NiSnSb [R-3m, no. 166]; SCAN+rVV10; calculated band gap Eg 0.00 eV
Sr2MnO2Cl2 [I4/mmm, no. 139], -0.8% axial strain in the [001] direction; PET-OMat-S (machine-learned potential); strain-induced change in total energy 0.244 meV/atom; uniaxial stress (tension positive) -0.516 GPa
ordered GeS0.5Te0.5 [I-42d, no. 122]; PBEsol; density of states within about 0.2 eV of the Fermi energy 0.370 states/eV per atom
ordered Ge0.75Si0.25O2 [Immm, no. 71]; PBEsol; average volume per atom 9.0 A^3/atom
SrCdS2O8 [R-3, no. 148]; r2SCAN-L (remark: doubtful); direction-averaged hole mass mh (harmonic mean) 3.219 mₑ
LiAlTe2 [P-3m1, no. 164]; PET-MAD-S 1.6 (machine-learned potential); elastic constant C44 10.53 GPa; isotropic Poisson ratio (VRH) 0.309; polycrystalline P-wave velocity 3.495 km/s; isotropic aggregate VS 1.837 km/s; Debye temperature from elastic constants 211.0 K
LiYPtSi [F-43m]; HSE06; lowest ω_opt(Γ) (< 0 if imaginary) 142.2 cm^-1
BaCaBeSb2 [Cmc21], at 1.5 GPa; HSE06; calculated band gap Eg 0.56 eV